Calculated properties

Crystal & Symmetry & Case & Method & Result \\
\hline
Pt-Pb-Bi compound Pt5PbBi & I4/mmm, tetragonal & - & DFT (LDA) & rigidity modulus 54 GPa; elastic modulus 148 GPa \\
Hf9GeSi4 & I4/mcm, tetragonal & - & DFT-r2SCAN & rigidity modulus 97 GPa; elastic modulus 238 GPa \\
Zr6CN3 & R3, rhombohedral & (11-20)-oriented surface & DFT-r2SCAN & surface energy 2.3 J m-2 \\
potassium platinum phosphide K2Pt8P & Amm2, orthorhombic & (031)-oriented surface & DFT-r2SCAN & surface energy 1.2 J m-2 \\
Li6ZnSi3Te2Se8 & C2 & - & r2SCAN+rVV10 & D_calc 3.80 g/cm³; energy relative to competing phases 16 meV per atom; cohesive energy of the solid 3.53 eV/atom \\
Ba4Al6O14 & Fmm2, orthorhombic & - & DFT-r2SCAN & clamped-ion permittivity ε∞ computed with the r2SCAN functional 2.65 \\
Zn-Al compound Zn2Al & P-3m1, trigonal & - & r2SCAN+rVV10 & rigidity modulus 33 GPa; elastic modulus 88 GPa \\
Hf2CdAg4OF12 & C2/m, monoclinic & - & DFT-HSE06 & computed minimum vertical gap between the valence and conduction bands 3.81 eV; computed band gap with SOC 3.70 eV \\
BaSrCaONF & Pnma & - & DFT-HSE06 & enthalpy of formation -2.2 eV/atom \\
copper magnesium hafnium oxide Cu2MgHfO4 & Pnnm, orthorhombic & - & DFT-r2SCAN & net magnetization 0.0 μB per atom \\
Na-Pd-In compound Na2Pd2In & P-3m1, trigonal & - & r2SCAN+rVV10 & bulk modulus B0 43 GPa \\
LiBaAlAs2 & Fddd & - & DFT-r2SCAN & bulk modulus B0 44 GPa \\
Li12Ge2S5 & R-3m & (01-18) surface & DFT-r2SCAN & surface energy 0.5 J m-2 \\
Cs9Rb10InN60 & P1, triclinic & - & r2SCAN+rVV10 & bulk modulus B0 20 GPa \\
BaSr6GdMg8O16 & Pm & - & DFT-r2SCAN & D_calc 4.73 g/cm³; energy relative to competing phases 165 meV per atom; cohesive energy of the solid 5.19 eV/atom \\
Cr2K2AsS3 & R-3m, rhombohedral & - & DFT-r2SCAN & largest atom-resolved magnetic moment 2.85 Bohr magnetons; net magnetization 0.35 T; abs(P(EF)) 99 %; E(lowest non-FM order) − E(FM) 8 meV per magnetic atom \\